- VCu7 (Fm-3m): r2SCAN ρ_calc 8.565 g/cc, ⟨dNN⟩ 2.571 Å, lattice parameter a 7.271 Å, average distance from the Cu site to its 12 nearest neighbors 2.571 Å
- FeCaSrBeO₆ (F4̄3m): r2SCAN ρ_calc 3.863 g/cc, ⟨dNN⟩ 2.035 Å, lattice parameter a 7.916 Å, average distance from the Be site to its 12 nearest neighbors 2.805 Å
- WLi₂S₄ (I4̄2m): rev-vdW-DF2 ρ_calc 3.202 g/cc, ⟨dNN⟩ 2.288 Å, lattice parameter a 6.032 Å, cell length c 9.291 Å, average distance from the Li site to its 4 nearest neighbors 2.485 Å
- CdCs₂F₄ (I4/mmm): HSE06 ρ_calc 4.982 g/cc, ⟨dNN⟩ 2.456 Å, lattice parameter a 4.522 Å, cell length c 14.80 Å, average distance from the Cd site to its 6 nearest neighbors 2.246 Å
- Y₂Ca₂O₄IBr (P4mm): HSE06 ρ_calc 4.220 g/cc, ⟨dNN⟩ 2.487 Å, lattice parameter a 4.012 Å, cell length c 25.86 Å, average distance from the Ca site to its 4 nearest neighbors 2.262 Å
- MoSe2 (R-3m): r²SCAN+rVV10 ρ_calc 6.878 g/cc, ⟨dNN⟩ 2.547 Å, lattice parameter a 3.299 Å, cell length c 39.03 Å, average distance from the Mo site to its 6 nearest neighbors 2.548 Å [lab value: MoSe2 (hexagonal, P63/mmc): density = 6.9 g/cm³ (298 K)]
- WOBr₂I₂ (P1̄), P1̄ ordering, 71% unlike pairs: r²SCAN+rVV10 ρ_calc 5.853 g/cc, ⟨dNN⟩ 2.352 Å, lattice parameter a 7.013 Å, cell length b 7.015 Å, cell length c 7.565 Å
- NbHfPb₂O₆ (P4/mmm): r2SCAN ρ_calc 9.487 g/cc, ⟨dNN⟩ 2.205 Å, lattice parameter a 4.086 Å, cell length c 8.197 Å, average distance from the Nb site to its 6 nearest neighbors 2.036 Å